Formula  Symmetry  System  Theory  Remark  Result
Rb2RuCl5Br  I4mm  (100) surface, 14.1 Å film  HSE06  -  EA 5.5 eV
CaMg4Ag2(001) slab  P42/mnm  slab thickness = 6.8 Å  LDA  doubtful: it includes the strain energy of another functional's geometry  specific surface energy 1.0 J/m^2
Ga4P3Sb  I-42m  -  PBEsol+D3  -  calculated largest gap near E_F 0.845 eV; calculated occupied-unoccupied gap 0.845 eV
MoNi3(10-10) slab  P63/mmc  slab thickness = 13.0 Å  HSE06  -  calculated band gap 0.0 eV
Al2CO(110) slab  I-42d  slab thickness = 4.7 Å  HSE06  -  ionisation energy 5.3 eV
Rb2NaTiF6  Fm-3m  sulfur-for-fluorine substitution (S_F), 1 out of 24  r2SCAN  doubtful: the cells may differ in a second way, such as a distortion that only some of them made, so their differences needn't come from the stated change  substitutional energy 2.6 eV
TiRu3Al2  P4/mmm  (110) surface, 8.5 Å film  LDA  doubtful: it includes the strain energy of another functional's geometry  specific surface energy 2.9 J/m^2
MnSeO4  Pnma  nitrogen-for-oxygen substitution (N_O) (2-fold site), dopant: N, 6.25%  LDA  not the ground state  M_tot per cell 19 Bohr magnetons; maximum local spin moment 4.774 Bohr magnetons